Within LDA, monoclinic Sn4Pb8S9BrSe2 (#8) (dopants far apart) is found to have a calculated energy gap between occupied and unoccupied states of 0.000 eV.

monoclinic SnGeBi4Te8 (#8) was studied in r2SCAN+D3(BJ), where its a-axis length equals 28.55 Å, its unit cell dimension b equals 4.360 Å, its cell length c equals 7.557 Å, its calculated density equals 7.259 g/cm3, its mean NN distance equals 3.022 Å and its conventional-cell β equals 95.09 deg.

A neutral Ni vacancy (6-fold site) in PtNi5Se8 (I-4m2) (28-atom cell) was studied in SG4, where its D(E) averaged from about 0.4 eV below to about 0.4 eV above EF equals 0.628 states/eV per atom.

The (11-20) surface of rhombohedral Ca4S3 (#166) (9.9 Å thin film) was studied in HSE06 (remark: doubtful: it includes the strain energy of another functional's geometry), where its specific surface energy equals 0.85 J m-2.

triclinic Al2Ga4PSb4As (#1) was studied in PET-OMat-S (machine-learned potential), where its longitudinal wave speed cL in a polycrystal equals 4.446 km s⁻¹, its vt (polycrystal) equals 2.598 km s⁻¹ and its Debye temperature ΘD from the average sound velocity equals 284.9 K.

Within r²SCAN, hexagonal Sc4GaC2Bi (#187) is found to have an average volume per atom of 18.0 Å³ per atom.

perovskite rubidium calcium hydride was studied in N12-SX, where its calculated widest band gap in the vicinity of the Fermi level equals 4.469 eV and its calculated energy gap between occupied and unoccupied states equals 4.469 eV.

Within HSE03, the (100) surface of tetragonal Al2CaTe4 (#125) (12.0 Å thin film) is found to have a calculated lowest direct band-gap energy E_dir of 2.287 eV.

Within HSE06, a (101) film of Au2SiTe4 (about 10 Å thick (on the ordered crystal's own axes), with Se for the outermost Te) is found to have a D(E) averaged from about 0.2 eV below to about 0.2 eV above EF of 0.432 states/eV per atom.

Within PBEsol, the (100) surface of tetragonal hafnium germanate (#125) (10.2 Å thin film) is found to have a specific surface energy of 1.10 J m-2.

The (100) surface of monoclinic InMg6Ba2 (#12) (5.3 Å thin film) was studied in PET-OMat-S (machine-learned potential), where its specific surface energy equals 0.43 J m-2.

The (10-10) surface of hexagonal NiTiSi (#189) (15.7 Å thin film) was studied in r²SCAN, where its E_vac − EF equals 3.57 eV.

A neutral Ag-on-As antisite (site 1 of 2) in Ba8AgAs5 (I-4) (28-atom cell, from the pure elements) was studied in r²SCAN (remark: doubtful), where its E_form equals 3.29 eV.

Within HSE06, tetragonal Zn2Cu2Ca (#139) is found to have a D(E) averaged from about 0.4 eV below to about 0.4 eV above EF of 0.364 states/eV per atom.

Within HSEsol, the (100) surface of tetragonal AlZnCa6 (#139) (5.3 Å thin film) (remark: doubtful: it includes the strain energy of another functional's geometry) is found to have a specific surface energy of 0.58 J m-2.

Within PBEsol, a Fe substitutional on Si in orthorhombic dicobalt silicide (12.5% Fe substitution) is found to have a D(E) averaged from about 0.4 eV below to about 0.4 eV above EF of 0.985 states/eV per atom, a spin polarisation of the electronic states near the Fermi level of -4.94 %, a total magnetic moment per cell of 9.271 Bohr magnetons and a maximum atom-resolved spin moment of 2.398 Bohr magnetons.